ordered BiSbSe1.5Te1.5 (R-3m, No. 166), ordered R-3m structure with 20% unlike-atom pairs by HSE06+D3(BJ) (remark: doubtful: it includes the strain energy of another functional's geometry) → total energy with respect to the R-3m configuration with 0% unlike-atom pairs 3.842 meV atom⁻¹